(123)-oriented Mg3Zn11 surface (No. 71) | r2SCAN (remark: on (123), C next to Mg and Zn, H to Zn) | energy of CH4's fragments side by side in r2SCAN 0.76 eV
(0001)-oriented Y2Zn16In surface (No. 160) | r2SCAN (remark: on the YZn3 side of (0001), next to Y and Zn) | energy of CH4's fragments side by side in r2SCAN 0.04 eV
(130)-oriented AgPtAsS2 surface (No. 36) | r2SCAN (remark: on (130), C next to Pt, H to S) | energy of CH4's fragments side by side in r2SCAN -0.24 eV
(10-14)-oriented YZnSn surface (No. 194) | r2SCAN (remark: on (10−14), next to Y and Zn) | energy of CH4's fragments side by side in r2SCAN -0.73 eV
(011)-oriented NbSn2 surface (No. 70) | r2SCAN (remark: on (011), C next to Nb, H to Nb and Sn) | energy of CH4's fragments side by side in r2SCAN 0.60 eV
(01-13)-oriented Fe7Ni2 surface (No. 164) | r2SCAN (remark: on (01−13), C next to Fe and Ni, H to Fe) | energy of CH4's fragments side by side in r2SCAN -0.26 eV
(20-21)-oriented MgNi3Rh3P4 surface (No. 187) | r2SCAN (remark: on the NiP side of (20−21), next to Ni and Rh) | energy of CH4's fragments side by side in r2SCAN -0.20 eV
(110)-oriented Mg2CuZn surface (No. 225) | r2SCAN (remark: on (110), C next to Mg, H to Cu) | energy of CH4's fragments side by side in r2SCAN 0.39 eV